Within HISS, PbSrBa in P4/nmm, no. 129 is found to have a C13 of 16.50 GPa, a C33 of 43.64 GPa, a C44 of 11.04 GPa, a ν (Hill average) of 0.251, an isotropic aggregate VP of 2.728 km s⁻¹ and an isotropic aggregate VS of 1.572 km s⁻¹.
Within r²SCAN, BiBa2Br in R-3m, no. 166 is found to have a C13 of 15.02 GPa, a C33 of 23.17 GPa, a C44 of 15.12 GPa, a ν (Hill average) of 0.254, an isotropic aggregate VP of 2.647 km s⁻¹ and an isotropic aggregate VS of 1.519 km s⁻¹.
Li2MgSiS4 in I-42m, no. 121 was studied in PBEsol, where its C13 equals 35.14 GPa, its C33 equals 53.65 GPa, its C44 equals 22.21 GPa, its ν (Hill average) equals 0.322, its isotropic aggregate VP equals 5.875 km s⁻¹ and its isotropic aggregate VS equals 3.011 km s⁻¹.
Within PBEsol, CuNi2Pd4Co in P4mm, no. 99 is found to have a C13 of 176.9 GPa, a C33 of 253.1 GPa, a C44 of 118.8 GPa, a largest local spin magnetic moment μ_spin of 1.984 μB, a ν (Hill average) of 0.325 and an isotropic aggregate VP of 5.367 km s⁻¹.
La3CuPbS7 in P63 was studied in r²SCAN, where its C13 equals 45.65 GPa, its C33 equals 43.58 GPa, its C44 equals 29.67 GPa, its ν (Hill average) equals 0.313, its isotropic aggregate VP equals 3.834 km s⁻¹ and its isotropic aggregate VS equals 1.999 km s⁻¹.
Within PBEsol, RbKNaP in P63mc is found to have a C13 of 10.25 GPa, a C33 of 21.91 GPa, a C44 of 10.23 GPa, a ν (Hill average) of 0.250, an isotropic aggregate VP of 3.601 km s⁻¹ and an isotropic aggregate VS of 2.078 km s⁻¹.
GaBN2 in R3m, no. 160 was studied in optB88-vdW, where its C13 equals 100.0 GPa, its C33 equals 611.9 GPa, its C44 equals 126.8 GPa, its ν (Hill average) equals 0.266, its Vickers hardness HV from an empirical formula equals 18.83 GPa and its isotropic aggregate VP equals 8.793 km s⁻¹.
PtAg3 in I4/mmm (on the lattice of PtZn3) was studied in r²SCAN, where its C13 equals 283.7 GPa, its C33 equals 391.3 GPa, its C44 equals 107.6 GPa and its ν (Hill average) equals 0.400.
Pd6IrCr in P4/mmm, no. 123 was studied in PBEsol (remark: doubtful), where its C13 equals 176.5 GPa, its C33 equals 274.4 GPa, its C44 equals 113.6 GPa, its largest local spin magnetic moment μ_spin equals 2.950 μB, its ν (Hill average) equals 0.329 and its isotropic aggregate VP equals 5.023 km s⁻¹.
RhLa2CaO6 in R-3, no. 148 was studied in PBEsol, where its C13 equals 74.65 GPa, its C33 equals 175.7 GPa, its C44 equals 36.26 GPa, its largest local spin magnetic moment μ_spin equals 0.539 μB, its ν (Hill average) equals 0.339 and its isotropic aggregate VP equals 5.315 km s⁻¹.
HgCaPH in R-3m, no. 166 was studied in PBEsol, where its C13 equals 29.85 GPa, its C33 equals 84.10 GPa, its C44 equals 36.95 GPa, its ν (Hill average) equals 0.236, its isotropic aggregate VP equals 4.161 km s⁻¹ and its isotropic aggregate VS equals 2.447 km s⁻¹.
Within r²SCAN, Ga5PAs2Sb2 in I-4m2, no. 119 is found to have a C13 of 45.43 GPa, a C33 of 106.3 GPa, a C44 of 51.59 GPa, a ν (Hill average) of 0.234, a Vickers hardness HV from an empirical formula of 6.345 GPa and an isotropic aggregate VP of 4.816 km s⁻¹.